DFT results

Compound & Space group & Case & Functional & Remark & Surface energy [J/m2] \\
\hline
Ag2 Ba1 In1 Mg1 & I-4m2 & (100) face, 6.8 Å film & r²SCAN & - & 0.68 \\
SrAgBi & F-43m & (110) surface, 12.5 Å film & r²SCAN+D3(BJ) & - & 0.73 \\
Ag1 Zn1 Zr4 & P4/mmm & (110) face, 4.6 Å film & r²SCAN & - & 1.70 \\
PtSn4-type IrSn₄ & - & (010) face, 5.7 Å film & r²SCAN & - & 0.60 \\
Pd3 Pt4 Ru1 & I4/mmm & (100) face, 9.7 Å film & r²SCAN & - & 2.12 \\
Sr3InAlSi2 & Imm2 & (010) surface, 4.8 Å film & PET-OMAD-S (machine-learned potential) & - & 0.60 \\
VO₂(R) & - & (110) face, 9.6 Å film & PBEsol & - & 0.57 \\
Au1 Pd1 Sn2 Sr1 & P4/nmm & (100) face, 7.0 Å film & HSE06 & doubtful: it includes the strain energy of another functional's geometry & 0.77 \\
MgSc4Al5 & P4/mmm & (110) surface, 6.7 Å film & PBEsol & - & 1.28 \\
Cr1 F6 Na1 & Fm-3m & (001) face, 8.1 Å film & LDA & doubtful: it includes the strain energy of another functional's geometry & 0.13 \\
Cu3 Ni2 Y2 & C2/m & (100) face, 13.2 Å film & HSE06 & doubtful: it includes the strain energy of another functional's geometry & 1.06 \\
In1 Mg1 Pt1 & I4mm & (100) face, 5.2 Å film & r²SCAN+SOC & - & 1.27 \\
Ag5Al & P-3m1 & (10-10) surface, 10.0 Å film & rev-vdW-DF2 & doubtful: it includes the strain energy of another functional's geometry & 1.09 \\
Ba1 Li2 Mg2 Si2 & R-3m & (10-10) face, 5.2 Å film & HSE06 & doubtful: it includes the strain energy of another functional's geometry & 0.96 \\
Hf5Se4 & I4/m & (110) surface, 14.6 Å film & HSE06 & doubtful: it includes the strain energy of another functional's geometry & 0.63 \\
Ag1 Cu4 & P4/nmm & (001) face, 17.1 Å film & PET-OMAD-S (machine-learned potential) & - & 1.07 \\
Ga2 In3 P1 Sb4 & R3m & (11-20) face, 8.8 Å film & HSE06 & doubtful: it includes the strain energy of another functional's geometry & 0.33 \\
tetragonal CsO2 & I4/mmm & (001) surface, 10.7 Å film & r²SCAN & - & 0.14 \\
Pd2 Pu1 Si2 & I4/mmm & (100) face, 4.0 Å film & r²SCAN & not the ground state & 1.50 \\
Co1 F4 Rb2 & I4/mmm & (001) face, 6.8 Å film & BLYP & doubtful: it includes the strain energy of another functional's geometry & 0.12 \\
Cr1 V4 & R-3m & (10-11) face, 10.3 Å film & r²SCAN & - & 3.07 \\
Ni4 P2 Sr1 & Cmmm & (100) face, 9.7 Å film & r²SCAN+rVV10 & doubtful: it includes the strain energy of another functional's geometry & 1.66 \\
ZnInAsTe & R3m & (11-20) surface, 10.7 Å film & MS0 & doubtful: it includes the strain energy of another functional's geometry & 0.43 \\
SrZrPI & R3m & (11-20) surface, 6.1 Å film & PBEsol & - & 0.68 \\
Mn5Fe & Cmmm & (100) surface, 10.5 Å film & MACE-MPA-0 (machine-learned potential) & - & 2.64 \\
Al2 Hf1 Sc4 & R-3m & (0001) face, 21.8 Å film & optB88-vdW & doubtful: it includes the strain energy of another functional's geometry & 1.30 \\
Al2 Ba1 Te4 & P4/nbm & (101) face, 5.2 Å film & WC & doubtful: it includes the strain energy of another functional's geometry & 0.27 \\
Al2 Ga2 P1 Sb3 & Cm & (010) face, 6.3 Å film & HSE06 & - & 0.63 \\
Ca3ZrPd4 & P4/mmm & (110) surface, 12.0 Å film & HISS & doubtful: it includes the strain energy of another functional's geometry & 0.83 \\
V4Cr5 & I4/mmm & (110) surface, 6.1 Å film & LDA & doubtful: it includes the strain energy of another functional's geometry & 3.43 \\
Cu2 Ga1 Mn1 & Fm-3m & (110) face, 8.3 Å film & BEEF-vdW & doubtful: it includes the strain energy of another functional's geometry & 1.19 \\
Co1 Ir2 Sc3 & Cmmm & (010) face, 6.7 Å film & PBEsol & - & 2.03 \\